Computed values

## first TS of the aqueous In(OH)2(H2O)-SbH2 + H3PO4 reaction (In-Sb bond breaking, cluster model of InSb), 3 further explicit waters, etchant at 1 mol/L, a path on which the metal first binds the new group; at this point: In-O forms
ωB97M-V/SMD//B3LYP-D4 results
Wiberg bond order (WBO) of the indium–antimony bond to the leaving group: 1
IAO-derived charge of the indium center: 1.23 e
IAO partial charge of the leaving antimony atom: 0.12 e
Wiberg index for the partially formed In-O bond: 0.13